DFT results

NaTlO (space group P63mc), under biaxial strain of -0.5% in the (0001) plane by PET-OMat-S (machine-learned potential) (remark: without LO-TO splitting) -> top optical phonon 402 cm⁻¹
TiS2, sheet, on the lattice of SnS2 by PET-MAD-S 1.6 (machine-learned potential) (remark: without LO-TO splitting) -> top optical phonon 317 cm⁻¹
GaBP2 (space group R3m) by DFT-PBE (remark: without LO-TO splitting) -> top optical phonon 711 cm⁻¹
hexagonal lanthanum bromide by revPBE+D3 (remark: without LO-TO splitting) -> top optical phonon 165 cm⁻¹
ZrHf2N4 (space group R3m) by DFT-PBEsol (remark: without LO-TO splitting) -> top optical phonon 795 cm⁻¹
Zr2PtAg (space group P4/mmm), on the lattice of Zr2PtCu by EAM (force field) (remark: without LO-TO splitting) -> top optical phonon 210 cm⁻¹
CrFe3O6 (space group R3) by rigid-ion Morse (force field) (remark: without LO-TO splitting) -> top optical phonon 853 cm⁻¹
ordered Mg0.5Zn0.5Se (space group R-3m), at 1.5 gigapascals by DFT (LDA) (remark: doubtful; without LO-TO splitting) -> top optical phonon 288 cm⁻¹
ordered Cs0.25Rb0.75I0.5Br0.5 (space group I4/mmm) by SevenNet-0 (machine-learned potential) (remark: without LO-TO splitting) -> top optical phonon 80 cm⁻¹
LuBiO3 (space group I4/mcm) by MACE-MPA-0 (machine-learned potential) (remark: without LO-TO splitting) -> top optical phonon 845 cm⁻¹
PtLiAu2 (space group P2/m) by MACE-MPA-0 (machine-learned potential) (remark: without LO-TO splitting) -> top optical phonon 312 cm⁻¹
Ru2SbS (space group Pmm2) by SevenNet-0 (machine-learned potential) (remark: doubtful: it relaxed to a cell whose proportions differ from the given one's by over 8%; without LO-TO splitting) -> top optical phonon 307 cm⁻¹
GePdO2 (space group P4/mmm) by MACE-MPA-0 (machine-learned potential) (remark: without LO-TO splitting) -> top optical phonon 550 cm⁻¹
ordered Zr0.5Hf0.5N (space group P4/mmm) by DFT-r2SCAN (remark: without LO-TO splitting) -> top optical phonon 521 cm⁻¹
hcp rhodium (space group P63/mmc) by GFN1-xTB (tight binding) (remark: without LO-TO splitting) -> top optical phonon 177 cm⁻¹
YInN2 (space group P4/nmm) by DFT-PBE (remark: without LO-TO splitting) -> top optical phonon 579 cm⁻¹